Calculated properties

We ran r2SCAN+rVV10 with HSE06 band edges on Fm-3m Cu(111) on I4/mmm RbAgO(110) (remark: this method failed a lab check: a barrier's change between two metals on one substrate) and found that its Schottky barrier to the conduction band is 0.703 eV and its Schottky barrier to the valence band is 2.18 eV.
When P42/mnm IrO2(100) on Pnma Zr3N4(100) is calculated with r2SCAN+rVV10 with HSE06 band edges (remark: this method failed a lab check: a barrier's change between two metals on one substrate), the Schottky barrier to the conduction band is 1.33 eV and the Schottky barrier to the valence band is 0.622 eV.
We ran r2SCAN with HSE06 band edges on the GdSi/CdZnTe<sub>2</sub>(001) interface (remark: this method failed a lab check: a barrier's change between two contacts on one III–V crystal; this method failed a lab check: a barrier's change between two nitrides or other such compounds on Si or Ge; 4f levels left out) and found that its Schottky barrier to the conduction band is 0.440 eV and its Schottky barrier to the valence band is 1.04 eV.
When a cubic TiC(100)/cubic Th<sub>3</sub>P<sub>4</sub>(100) stack is calculated with r2SCAN+rVV10 with HSE06 band edges (remark: this method failed a lab check: a barrier's change between two metals on one substrate), the Schottky barrier to the conduction band is -0.288 eV and the Schottky barrier to the valence band is 0.834 eV.
We ran r2SCAN+rVV10 with HSE06 band edges on P6/mmm SrPd5(0001) on P-6m2 InSe(0001) (remark: this method failed a lab check: a barrier's change between two metals on one substrate) and found that its Schottky barrier to the conduction band is -0.124 eV and its Schottky barrier to the valence band is 1.23 eV.
When SnSe monolayer on a Ti(10-10) electrode is calculated with r2SCAN+rVV10 with HSE06 band edges (remark: the sheet didn't stay whole; this method failed a lab check: a barrier's change between two contacts, against spectra), the Schottky barrier to the conduction band is 0.511 eV and the Schottky barrier to the valence band is 1.03 eV.
We ran r2SCAN+rVV10 with HSE06 band edges on a 3C-Ag(110)/orthorhombic PrScO<sub>3</sub>(100) stack, lattice match 2 (remark: this method failed a lab check: a barrier's change between two metals on one substrate; 4f levels left out) and found that its Schottky barrier to the conduction band is 2.74 eV and its Schottky barrier to the valence band is 3.32 eV.
We ran r2SCAN+rVV10 with HSE06 band edges on α-In<sub>2</sub>Se<sub>3</sub> monolayer (tetrahedral In down) on an Al(100) electrode (remark: this method failed a lab check: a barrier's change between two contacts, against spectra) and found that its Schottky barrier to the conduction band is 0.336 eV and its Schottky barrier to the valence band is 1.20 eV.